According to ωB97M-V//r2SCAN+rVV10, bis(ethylcyclopentadienyl)ruthenium adsorbed on a full inhibitor layer of benzotriazole (bound by benzotriazole + OH* → C6H4N3* + H2O; 2.1 per nm²), less one molecule per cell, on amorphous SiO2 with 4.1 OH per nm² (1.45 nm² cell) (remark: not checked against measurements; a better pose may have been missed; one patch of a glass that a learned potential made; the reference layer relaxed to a lower form; the slab has a lower form) has an E_ads of the molecule (negative = bound) of -1.01 eV.